Simulation summary

crystal & space group & case & functional & remark & ΔE_sub [eV] \\
\hline
tetragonal Hf₂Zn & I4/mmm & substitutional tantalum impurity at the hafnium site, site fraction 1/18 & PET-OMat-S (machine-learned potential) & - & 0.6 \\
MnTiVSe4 & P1 & Zr substituting for Ti, 1 in 4 & r2SCAN & - & -0.6 \\
tetragonal ordered Cs₁.₅K₀.₅S & P-4m2 & substitutional barium impurity at the cesium site (site 2 of 3), site fraction 1/12 & r2SCAN & - & 0.1 \\
Al7P3AsSb3 & R3m & S substituting for P (site 2 of 3), 1 in 9 & r²SCAN+D3(BJ) & doubtful: it includes the strain energy of another functional's geometry & 0.3 \\
tetragonal AgHg₂AlTe₄ & I-42m & substitutional gold impurity at the mercury site, site fraction 1/8 & r2SCAN & - & 0.7 \\
trigonal Nb₃WMn₈ & P3m1 & substitutional copper impurity at the manganese site (site 2 of 4), site fraction 1/24 & WC & doubtful: it includes the strain energy of another functional's geometry & 0.6 \\
CdHg4Zn3Te8 & Cm & Ga substituting for Hg (site 1 of 4), 1 in 12 & r2SCAN & doubtful & 0.1 \\
monoclinic ScBr₂I & C2/m & substitutional zirconium impurity at the scandium site, site fraction 1/8 & HSE06+D3(BJ) & - & 1.9 \\
A15 Nb₃Te & - & substitutional sulfur impurity at the tellurium site, site fraction 1/16 & r2SCAN & - & 0.4 \\
orthorhombic CsLiFeS₂ & Cmme & substitutional arsenic impurity at the sulfur site, site fraction 1/12 & HSE06 & doubtful: the cells may be in different spin or electronic states, so their differences needn't come from the stated change & 1.7 \\
tetragonal Au₂CuIn₂Sn & P-4m2 & substitutional platinum impurity at the copper site, site fraction 1/4 & r²SCAN+SOC & doubtful: it includes the strain energy of another functional's geometry & -0.2 \\
Rb3LuF6 & C2/m & Br substituting for F (3-fold site), 1 in 18 & HSE06 & - & 2.4 \\
rhombohedral Y₈Sb₃Te₄S & R-3m & substitutional germanium impurity at the antimony site, site fraction 1/6 & MS0 & doubtful: it includes the strain energy of another functional's geometry & -0.1 \\
monoclinic YSc₄In₃N₈ & P2/m & substitutional calcium impurity at the scandium site (site 2 of 2), site fraction 1/12 & BEEF-vdW & doubtful: it includes the strain energy of another functional's geometry & 2.7 \\
triclinic ordered Hf₀.₈₇₅Zr₀.₁₂₅N & P-1 & substitutional sulfur impurity at the nitrogen site (site 3 of 4), site fraction 1/16 & rev-vdW-DF2 & doubtful: it includes the strain energy of another functional's geometry & 3.1 \\
Ge5Si2 & Cm & As substituting for Si (site 3 of 4), 1 in 12 & optB86b-vdW & doubtful: it includes the strain energy of another functional's geometry & 0.6 \\
orthorhombic La₅Co₂Te & Fmmm & substitutional nickel impurity at the cobalt site, site fraction 1/8 & mBEEF & doubtful: it includes the strain energy of another functional's geometry & -1.0 \\
tetragonal Zr₅Fe₂Pd & I4/mcm & substitutional molybdenum impurity at the iron site, site fraction 1/8 & r2SCAN & - & 0.4 \\
zinc-blende MgSe & F-43m & Mn substituting for Mg, 1 in 27 & r2SCAN & - & 1.1 \\
3R-AgInO₂ & - & substitutional iron impurity at the indium site, site fraction 1/7 & PBEsol & - & 1.5 \\
hexagonal NaIBr₂ & P6₃/mmc & substitutional tellurium impurity at the bromine site, site fraction 1/16 & PBEsol & - & 1.9 \\
rhombohedral Ba₂SrRuO₆ & R-3 & substitutional sulfur impurity at the oxygen site, site fraction 1/18 & r2SCAN & not the ground state; doubtful: it includes the strain energy of another functional's geometry & 2.4 \\
trigonal Mo₂C & P-31m & substitutional nitrogen impurity at the carbon site (site 1 of 2), site fraction 1/9 & SevenNet-l3i5 (machine-learned potential) & - & -0.6 \\
Ca2Bi2O7 & Imma & Mo substituting for Bi (site 2 of 2), 1 in 8 & LDA & doubtful: it includes the strain energy of another functional's geometry & -5.6 \\